DFT results

At the PBEsol level, rhombohedral Pb3Zn2Te5 in R-3m, no. 166 shows a cell volume per atom of 29 Å^3/atom.
At the WC level, tetragonal K2LiScBr6 in I4/m, no. 87 shows a cell volume per atom of 29 Å^3/atom.
At the PBEsol level, Cr4ZrSe8 in P-3m1 (+1.5% biaxial strain in the (0001) plane) shows a cell volume per atom of 20 Å^3/atom.
At the PET-OMAD-S (machine-learned potential) level, tetragonal Sr2Ca2P2Se in I4/mmm, no. 139 (at a pressure of 1 GPa) shows a cell volume per atom of 30 Å^3/atom.
At the r²SCAN level, Ga4NAs3 in Pmm2 shows a cell volume per atom of 19 Å^3/atom.
According to rigid-ion Morse (force field), orthorhombic Ba3Ti2O7 in Imm2, no. 44 (remark: doubtful) has a cell volume per atom of 14 Å^3/atom.
At the PBEsol level, rhombohedral CeNi in R-3m, no. 166 shows a cell volume per atom of 17 Å^3/atom.
According to HSE06+D3, C10H2F4O2Te in P-1 has a cell volume per atom of 13 Å^3/atom.
According to PBEsol, monoclinic La5Nb2O12 in C2/m, no. 12 (uniaxial strain ε = +2.25% along [100]) has a cell volume per atom of 15 Å^3/atom.
According to PBEsol, tetragonal SrRu2Sn2 in I4/mmm, no. 139 has a cell volume per atom of 22 Å^3/atom.
At the rVV10 level, C16H10ZnN4O2 in P-1 (+1.2% uniaxial strain along [100]) shows a cell volume per atom of 10 Å^3/atom.
At the WC level, hexagonal BaPdO3 in P63/mmc, no. 194 shows a cell volume per atom of 15 Å^3/atom.